r²SCAN predicts that the (310) facet of ScMgRuSb [F4̄3m, No. 216] has a surface energy γ of 0.78 J/m².
r2SCAN+rVV10 gives Rb₆PdGe₄Cl₂₄ [C2/m, No. 12] a mass density of 2.91 g/cm³, a ΔE vs. competing phases of 30 meV per atom and an atomisation energy per atom of 3.15 eV/atom.